First-principles data

- MoCoSi4 (space group R-3m), at 10 GPa: DFT (PBEsol) density of states within about 0.2 eV of the Fermi level 0.388 states/eV per atom
- BiP3Se2Te4 (space group Imm2), at 4 GPa: vdW-DF-C09 density of states within about 0.2 eV of the Fermi level 0.521 states/eV per atom